DFT results

formula, space group, case, theory, remark, result
tetragonal thulium oxyiodide (TmOI), "P4/nmm, No. 129", Se atom occupying an I lattice site, r2SCAN+rVV10 with HSE06 band edges, -, luminescence band width at room temperature for capture of an electron by the defect with charge 0 0.50 eV
Zn2SnSiP4, I-4, P vacancy, r2SCAN with HSE06 band edges, -, luminescence band width at room temperature for capture of an electron by the defect with charge +1 0.25 eV
CdSiP2, I-42d, As on Si's site, HSE, -, FWHM at room temperature of the luminescence from hole capture by a centre of charge 0 0.28 eV
cubic cerium dioxide, -, H interstitial, r2SCAN with HSE06 band edges, -, FWHM at room temperature of the luminescence from hole capture by a centre of charge 0 0.46 eV
Rb4ThMo4O16, C2/c, "N on O's site, site 8f at 0.06 0.44 0.37", r2SCAN with HSE06 band edges, further charges may be stable, luminescence band width at room temperature for capture of an electron by the defect with charge 0 0.69 eV
tetragonal Al2SbAs, "I-42d, No. 122", O atom occupying an As lattice site, r2SCAN+rVV10 with HSE06 band edges, further charges may be stable, FWHM at room temperature of the luminescence from hole capture by a centre of charge 0 0.38 eV
rhombohedral barium hexafluorogermanate (BaGeF6), "R-3m, No. 166", Cr atom occupying a Ge lattice site, r2SCAN with HSE06 band edges, "Its formation energy is below zero at every Fermi level, so either the crystal takes up this defect in bulk, or a competing phase that would limit it isn't listed", luminescence band width at room temperature for capture of an electron by the defect with charge 0 0.78 eV
alpha-magnesium sulphate, -, "N atom occupying an O lattice site, site 8g at 0.23 0.46 0.25", r2SCAN with HSE06 band edges, further charges may be stable, luminescence band width at room temperature for capture of an electron by the defect with charge 0 0.93 eV
Rb2Mg5As4, Cmcm, "C on As's site, site 8g at 0.16 0.75 0.25", r2SCAN+rVV10 with HSE06 band edges, further charges may be stable, luminescence band width at room temperature for capture of an electron by the defect with charge 0 0.35 eV
Y2Mo3O12, Pba2, "Mg on Y's site, site 4c at 0.19 0.5 0.47", r2SCAN with HSE06 band edges, -, luminescence band width at room temperature for capture of an electron by the defect with charge 0 0.75 eV
tetragonal Ga2TeSe4, "I4/m, No. 87", Br atom occupying a Se lattice site, r2SCAN+rVV10 with HSE06 band edges, -, FWHM at room temperature of the luminescence from hole capture by a centre of charge 0 0.47 eV
tetragonal Sr2RhTaO6, "I4/m, No. 87", Rh-site vacancy, r2SCAN with HSE06 band edges, further charges may be stable, luminescence band width at room temperature for capture of an electron by the defect with charge -2 0.47 eV
In6WO12, R-3, interstitial H, r2SCAN with HSE06 band edges, further charges may be stable, FWHM at room temperature of the luminescence from hole capture by a centre of charge 0 0.65 eV
rhombohedral indium gallium zinc oxide (ZnInGaO4), "R3m, No. 160", Co atom occupying a Zn lattice site, r2SCAN with HSE06 band edges, -, FWHM at room temperature of the luminescence from hole capture by a centre of charge 0 0.55 eV
ferroelectric lithium tantalate, -, Li-site vacancy, r2SCAN with HSE06 band edges, further charges may be stable, luminescence band width at room temperature for capture of an electron by the defect with charge 0 0.74 eV
Mg2Te2O7, Cm, "O vacancy, site 4b at 0.39 0.19 0.68", r2SCAN with HSE06 band edges, "further charges may be stable; From another starting structure this defect rearranged the whole cell, so a lower form exists, its energies are upper limits, and its levels may be wrong", luminescence band width at room temperature for capture of an electron by the defect with charge +2 0.70 eV